{"formula": "an O vacancy with added NH near the interface of amorphous Al2O3 on amorphous InGaZnO4", "case": "0.7 Å into the amorphous InGaZnO4 from interface 2", "xc": "HISS", "remark": "one site in one model; the passivant doesn't stay bonded at the defect; includes a wider rearrangement of the stack; an unsure charge correction; the same calculation in HSE06 missed its lab check", "(+6/+2) charge transition level above the a-InGaZnO4 VBM [eV]": 1.43}
{"formula": "V_O + S near the interface of a-SiO2 on a-InGaZnO4", "case": "3.3 Å into the amorphous InGaZnO4 from interface 1", "xc": "TASK", "remark": "one site in one model; a metastable level in HSE06; the glass itself may hold the carrier; the passivant doesn't stay bonded at the defect; includes a wider rearrangement of the stack; an unsure charge correction; the same calculation in HSE06 missed its lab check", "(+6/+5) charge transition level above the a-InGaZnO4 VBM [eV]": 2.39}